Task: estimate the r²SCAN+rVV10 result for NaCl-type LaSb.
Answer: G-modulus 34 GPa and Young's modulus E 84 GPa

Q: What does r²SCAN+rVV10 give for Sm3TmO6 (No. 148)?
A: The G-modulus is 59 GPa and the Young's modulus E is 156 GPa.